{"formula": "LaScS2", "sg": "R-3m", "xc": "r2SCAN", "interband ε2 (0.5 eV)": 63, "interband ε2 (0.75 eV)": 15, "interband ε2 (1 eV)": 5.1, "interband ε2 (1.25 eV)": 2.9, "interband ε2 (1.5 eV)": 2.1, "interband ε2 (2 eV)": 1.9}
{"formula": "InTaSe2", "sg": "P-6m2, No. 187", "xc": "r2SCAN", "interband ε2 (0.5 eV)": 33, "interband ε2 (0.75 eV)": 24, "interband ε2 (1 eV)": 20, "interband ε2 (1.25 eV)": 13, "interband ε2 (1.5 eV)": 15, "interband ε2 (2 eV)": 7.2}